First-principles data

## clean RuO$_{2}$(110) with adsorbed PH$_{3}$, undissociated, 0.85 molecules/nm²
r2SCAN+rVV10 results
remark: the slab's magnetism is unchecked; the slab's magnetism is probably much exaggerated; at best metastable, as a reacted form is lower in r2SCAN+rVV10
deformation energy of the surface: 0.20 eV
deformation energy of the adsorbate: 0.12 eV
interaction energy between the deformed adsorbate and the deformed surface: -1.95 eV
E$_{ads}$,nl (nonlocal dispersion part of the adsorption energy): -0.24 eV
adsorption-induced change in zero-point energy: 0.10 eV
maximum harmonic frequency of the adsorbate: 2466 cm^-1

## gaseous Pt(MeCp), name: (methylcyclopentadienyl)platinum
binary-encounter-Bethe (BEB) theory on G0W0 levels//ωB97X-D3(BJ) results
remark: not checked against measurements
total electron-impact ionization cross section at 8 eV: 0.261 Å²
total electron-impact ionization cross section at 10 eV: 1.87 Å²
total electron-impact ionization cross section at 12 eV: 3.79 Å²
total electron-impact ionization cross section at 15 eV: 6.98 Å²
total electron-impact ionization cross section at 20 eV: 12.2 Å²
total electron-impact ionization cross section at 30 eV: 19.2 Å²